Simulation summary

[GGA-PBEsol] (101)-oriented alpha-cristobalite SiO2 with 4.9 Q3 Si-OH surface sites per nm², band of the Hf-O stretch of OH bonded to Hf and Zr (one mode per cell) at the reacting site after the step Zr-O-H* + HfCl4 → Zr-O-HfCl3* + HCl (earlier: ZrCl4 binds at O-H and loses Cl as HCl, then H2O replaces the grafted group's Cl with OH, releasing HCl (three times)), cell covering 1.6 square nanometres (remark: not checked against measurements; the product may have lower forms; less sure, as it couples to atoms that were held): absolute IR intensity A per cell (E-field perpendicular to the surface) = 0.5 km/mol